Calculated properties

* Mg2GeO4 in Fd-3m: vdW-DF-cx (remark: doubtful: it includes the strain energy of another functional's geometry) formation enthalpy -2.45 eV/atom
* monoclinic H2 K2 S1 in C2/c: MACE-MPA-0 (machine-learned potential) G_Hill 5.53 GPa, isotropic Young's modulus in the Voigt–Reuss–Hill (VRH) scheme 15.26 GPa, VRH Poisson's ratio 0.380, longitudinal sound speed in the polycrystalline material 4.254 km s⁻¹, v_t (polycrystal) 1.869 km s⁻¹, Debye temperature Θ_D from the average sound velocity 219.1 K
* ScCdAu4 in F-43m: PBEsol cell volume per atom 18.8 Å³ per atom
* tetragonal B2 Ge1 Mg1 N4 in I-42m, at 8 GPa: M06-2X calculated direct band gap 7.374 eV
* cubic Ni1 Rh1 W6 in Pm-3: MACE-MPA-0 (machine-learned potential) cell volume per atom 15.0 Å³ per atom
* Cs2Na3H5 in C2/m: PET-MAD-S 1.6 (machine-learned potential) bulk modulus K 14 GPa
* Mg3HgO4 in Imm2: optPBE-vdW formation enthalpy -2.17 eV/atom
* ZnGa in R-3m: PBEsol density of states N(E) averaged over approximately E_F ± 0.2 eV 0.272 states/eV per atom, Fermi-surface average of v_F 14.93 10⁵ m/s, intraband plasma frequency ω_p (isotropic average) 10.64 eV, ω_p (basal plane) 11.54 eV, bare c-axis plasma frequency ω_p,c 8.571 eV, orientation-averaged ρλ product 7.031 10⁻¹⁶ Ω m²
* Sr2Zn2In2Al3Ga in C2, on the lattice of Sr2Zn2In2Cd3Ga: PBEsol density of states N(E) averaged over approximately E_F ± 0.2 eV 0.332 states/eV per atom
* trigonal La1 O6 Sb1 Sn1 in P312: r2SCAN (remark: without LO-TO splitting) highest-frequency Γ mode without LO–TO splitting 671 cm-1
* monoclinic In3 S2 in C2/m: N12 cell volume per atom 24.2 Å³ per atom
* orthorhombic ordered In0.5Ga0.5VAs2 in Amm2: MACE-MPA-0 (machine-learned potential) Debye temperature Θ_D from the average sound velocity 192.3 K